Calculated properties

DFT (PBEsol) predicts that the v_Co^0 defect in Co-Ni-Al compound CoNi3Al2 in No. 99 (supercell size: 24 atoms) has an average nearest-neighbor outward relaxation at the defect site of -0.110 angstrom and a maximum atomic displacement in the host lattice of 0.229 angstrom.

r2SCAN meta-GGA predicts that the v_Pt^0 defect in PtNiPb2O6 (platinum nickel lead oxide) in No. 146 (supercell size: 40 atoms) (remark: not the ground state) has an average nearest-neighbor outward relaxation at the defect site of 0.248 angstrom and a maximum atomic displacement in the host lattice of 1.358 angstrom.

r2SCAN+D3(BJ) predicts that the v_Se^0 defect (site 2 of 2) in HfSn3S6Se2 in No. 6 (supercell size: 24 atoms) has an average nearest-neighbor outward relaxation at the defect site of 0.025 angstrom and a maximum atomic displacement in the host lattice of 0.522 angstrom.

r2SCAN meta-GGA predicts that the v_O^0 defect (next to 1 Cu and 1 Ru) in Ba3RuCu2O9 (barium ruthenium copper oxide) in No. 164 (supercell size: 30 atoms) has an average nearest-neighbor outward relaxation at the defect site of 0.175 angstrom and a maximum atomic displacement in the host lattice of 0.223 angstrom.

r2SCAN meta-GGA gives the v_Y^0 defect (next to 3 Sc and 9 Y) in Y-Sc compound Y3Sc2 in No. 166 (supercell size: 35 atoms) an average nearest-neighbor outward relaxation at the defect site of 0.017 angstrom and a maximum atomic displacement in the host lattice of 0.072 angstrom.

r2SCAN meta-GGA predicts that a neutral La vacancy (site 2 of 2) in NaLa2TaO6 in R3 (30-atom cell) has an average nearest-neighbor outward relaxation at the defect site of 0.387 angstrom and a maximum atomic displacement in the host lattice of 0.777 angstrom.

DFT (PBEsol) gives a neutral Pd vacancy in HfFePdAl in I-4m2 (32-atom cell) an average nearest-neighbor outward relaxation at the defect site of -0.132 angstrom and a maximum atomic displacement in the host lattice of 0.294 angstrom.

r2SCAN meta-GGA predicts that a neutral Ba vacancy in Ba2Rh in P-3m1 (27-atom cell) has an average nearest-neighbor outward relaxation at the defect site of -1.142 angstrom and a maximum atomic displacement in the host lattice of 1.150 angstrom.